β-Ga2O3 (C2/m) with Br on 2.78% of the O sites (1.6×10²¹ cm⁻³), periodic array of neutral dopants, site beside 3 Ga (1 of them tetrahedral), at the undoped r2SCAN lattice, no spin-orbit coupling / HSE06 on r2SCAN geometries (remark: this method missed its lab check; forms that distort the whole host were lower) / absorption-edge blueshift of the pristine host in the rigid-band approximation (RBA) at equivalent electron doping 1.395 eV / optical mass m_opt of the unperturbed host bands filled to the same electron concentration 0.466 m_0 / unscreened ħω_p (undoped host, rigid bands, same electron concentration) 2.17 eV
hexagonal GaN (P63mc) with Sn substituting for 6.25% of the Ga atoms (2.7×10²¹ cm⁻³), periodic array of neutral dopants, at the undoped r2SCAN lattice, no spin-orbit coupling / r²SCAN (remark: the same calculation in HSE06 missed its lab check) / absorption-edge blueshift of the pristine host in the rigid-band approximation (RBA) at equivalent electron doping 2.209 eV / optical mass m_opt of the unperturbed host bands filled to the same electron concentration 0.638 m_0 / unscreened ħω_p (undoped host, rigid bands, same electron concentration) 2.44 eV
Be-doped GaAs (F-43m, 8.1×10²⁰ cm⁻³, 3.7% of Ga sites substituted), periodic array of neutral dopants, at the undoped r2SCAN lattice, no spin-orbit coupling / r²SCAN (remark: the same calculation in HSE06 missed its lab check) / upward shift of the absorption onset energy 0.493 eV / optical m* for p-type carriers 0.419 m_0 / unscreened plasma energy ħω_p 1.64 eV
heavily doped InGaZnO4 (R3m) in which 1.4×10²¹ fluorine atoms per cm³ replace 2.78% of the oxygen atoms, crystal with Ga and Zn in separate layers, periodic array of neutral dopants, site beside 1 Ga and 3 Zn, at the undoped r2SCAN lattice, site symmetry m, no spin-orbit coupling / r²SCAN (remark: the same calculation in HSE06 missed its lab check; another form is close in energy, and other methods may prefer it) / absorption-edge blueshift of the pristine host in the rigid-band approximation (RBA) at equivalent electron doping 1.350 eV / optical mass m_opt of the unperturbed host bands filled to the same electron concentration 0.467 m_0 / unscreened ħω_p (undoped host, rigid bands, same electron concentration) 2.01 eV
InAs (F-43m) with C on 3.7% of the As sites (6.6×10²⁰ cm⁻³), periodic array of neutral dopants, at the undoped r2SCAN+rVV10 lattice, no spin-orbit coupling / TASK on r2SCAN geometries (remark: the same calculation in HSE06 missed its lab check) / absorption-edge blueshift of the pristine host in the rigid-band approximation (RBA) at equivalent hole doping 0.403 eV / optical mass m_opt of the pristine host in the rigid-band approximation (RBA) at equivalent hole doping 0.464 m_0 / unscreened plasma energy E_p for an equal density of holes in the frozen band structure of the undoped crystal 1.40 eV
Ge (Fd-3m) with P on 3.12% of the Ge sites (1.4×10²¹ cm⁻³), periodic array of neutral dopants, at the undoped r2SCAN lattice, no spin-orbit coupling, conduction band edge taken at L / TASK on r2SCAN geometries (remark: the same calculation in HSE06 missed its lab check; the sampled k-points may miss some valleys) / optical band gap widening (undoped host, same electron concentration, jellium background) 0.659 eV / optical effective mass m*_opt of the dopant-free host with as many extra electrons and a uniform neutralizing background 0.193 m_0 / unscreened plasma frequency of the undoped host with the same number of electrons in a jellium background 3.12 eV
InAs (F-43m) with C on 6.25% of the As sites (1.1×10²¹ cm⁻³), periodic array of neutral dopants, at the undoped r2SCAN+rVV10 lattice, no spin-orbit coupling / r²SCAN (remark: the same calculation in HSE06 missed its lab check) / absorption-edge blueshift of the pristine host in the rigid-band approximation (RBA) at equivalent hole doping 0.555 eV / optical mass m_opt of the pristine host in the rigid-band approximation (RBA) at equivalent hole doping 0.499 m_0 / unscreened plasma energy E_p for an equal density of holes in the frozen band structure of the undoped crystal 1.75 eV
heavily cadmium-doped GaAs (F-43m, 1.4×10²¹ dopant atoms/cm³ on 6.25% of the gallium sites), periodic array of neutral dopants, at the undoped r2SCAN lattice, no spin-orbit coupling / HSE06 on r2SCAN geometries (remark: this method missed its lab check) / absorption-edge blueshift of the pristine host in the rigid-band approximation (RBA) at equivalent hole doping 0.652 eV / optical mass m_opt of the pristine host in the rigid-band approximation (RBA) at equivalent hole doping 0.428 m_0 / unscreened plasma energy E_p for an equal density of holes in the frozen band structure of the undoped crystal 2.10 eV